Computed values

Within LAK with a full core hole on r2SCAN geometries, an O atom (neighbours In at 2.09 Å (which has 6 O), In at 2.09 Å (6 O), In at 2.16 Å (6 O)) in InGaZnO4 (amorphous, low density, 5.53 g/cm³) (defect-free, quenched sample 3, 1 eV broadening, energy scale calibrated to ZnO's measured peak) (remark: such values missed their lab check; a learned potential made the glass) is found to have an onset energy of the oxygen K-edge NEXAFS spectrum at the 0.25 Mb level of 531.31 eV, an O K-edge absorption centroid position in the 528–548 eV window of 538.22 eV, a location of the 1st of 2 maxima in the O K-edge absorption cross-section of 533.2 eV and a hν at the 2nd of 2 O K-edge absorption maxima of 538.7 eV.